Calculated properties

Zr8C4O3 [C2/m] by DFT-r2SCAN → resistivity–mean free path product along the worst axis 25.3 ×10⁻¹⁶ Ω m²
Na3CuTi3S8 [R-3m] by DFT-r2SCAN → number of 3d electrons per copper atom in filled states 9.5, centroid of the occupied Cu 3d PDOS (E_F = 0) -2.64 eV, number of 3d electrons per titanium atom in filled states 2.6, centroid of the occupied Ti 3d PDOS (E_F = 0) -3.51 eV, number of 3p electrons per sulfur atom in filled states 4.8, centroid of the occupied S 3p PDOS (E_F = 0) -3.49 eV